Computed values

compound & symmetry & theory & Bader volume averaged over Cs sites [Å³] & Bader volume averaged over Ti sites [Å³] & Bader volume averaged over P sites [Å³] & Bader volume averaged over O sites [Å³] \\
\hline
Cs2TiO(P2O7) & Pnma & r2SCAN & 37.5 & 8.1 & 2.9 & 17.8 \\